formula; space group; case; theory; remark; result
m-hafnium oxide; -; V_O-Sc_Hf, O site with 4 Hf ligands, mean bond length 2.20 Å, net spin moment 0 μB when the charge is -1 and 1 μB when it is -2; r2SCAN meta-GGA; "the pair isn't bound at some charges; one charge would lose its carrier to a band; such energies were too low in their lab check"; vertical photoionization energy (electron release from charge -2) 0.56 eV
low quartz (silica); -; Zr_Si-S_O, total magnetization (μB): 1 for q = -1, 0 for q = -2; r2SCAN meta-GGA; "it has rearranged away from the named sites; such energies were too low in their lab check"; "vertical photoionization energy (electron release from charge -2) 2.41 eV; vertical emission energy if radiative (hole capture at charge -2) 4.19 eV"
monoclinic zirconia; P2_1/c; Au_Zr defect, total magnetization (μB): 0 for q = +1, 1 for q = 0; r2SCAN meta-GGA; "one charge is never the lowest (negative U); the host also self-traps holes; such energies were too low in their lab check"; vertical photoionization energy (hole release from charge +1) 3.46 eV
hexagonal lanthanum oxide; -; Co_La defect, total magnetization (μB): 6 for q = +2, 5 for q = +1; r2SCAN meta-GGA; "the same atoms are lower as another defect; the spin is unsure; one charge would lose its carrier to a band; the host also self-traps holes; such energies were too low in their lab check"; vertical photoionization energy (hole release from charge +2) 0.83 eV
rutile titanium dioxide; P4_2/mnm; Cr_Ti defect, total magnetization (μB): 1 for q = +1, 2 for q = 0; DD-r2SCAN; "a lower electronic state was found; depends on the cell's size; the host also self-traps holes; such values missed their lab check"; vertical photoionization energy (hole release from charge +1) 1.84 eV